DFT results

crystal & space group & system & functional & result \\
\hline
SrNi2In2 & I4/mmm & - & HSEsol & mean density of states in a window of roughly ±0.2 eV centred on EF 0.503 states/eV per atom \\
TiTa3Si2 & Fmm2 & - & hybrid DFT (HSE06) & mean density of states in a window of roughly ±0.2 eV centred on EF 0.447 states/eV per atom; isotropic shear modulus μ (Hill approximation) 138.1 GPa; VRH-averaged elastic modulus E 340.8 GPa; isotropic Poisson ratio (VRH) 0.234; longitudinal acoustic velocity (polycrystalline average) 5.926 km/s; aggregate shear-wave velocity VS 3.491 km/s \\
PtNiSe4 & P2/m & - & r2SCAN+rVV10 & mean density of states in a window of roughly ±0.2 eV centred on EF 0.397 states/eV per atom \\
Nb2CrRu & Fm-3m & - & PBEsol+SOC & mean density of states in a window of roughly ±0.2 eV centred on EF 0.494 states/eV per atom \\
HfZr2O & Cmmm & - & DFT (r2SCAN) & mean density of states in a window of roughly ±0.2 eV centred on EF 0.391 states/eV per atom; ⟨vF⟩ 4.822 10⁵ m/s; Drude plasma energy ħω_p averaged over directions 4.039 eV; ⟨ρλ⟩ (orientational average) 17.09 10⁻¹⁶ Ω m² \\
ordered SrNiSi2.5Ge0.5 & Amm2 & - & vdW-DF-cx & mean density of states in a window of roughly ±0.2 eV centred on EF 0.317 states/eV per atom \\
Hf4C3O & Cmmm & - & DFT (r2SCAN) & mean density of states in a window of roughly ±0.2 eV centred on EF 0.207 states/eV per atom \\
HfZrSe2Te2 & Cm & -1.5% biaxial strain in the (100) plane & optB88-vdW & mean density of states in a window of roughly ±0.2 eV centred on EF 0.209 states/eV per atom \\